Li3Nd2(BO3)3 (P21/c)
functional: DFT-r2SCAN
remark: 4f moments left out
change of the cell's net moment with one Li atom removed: 0.00 μB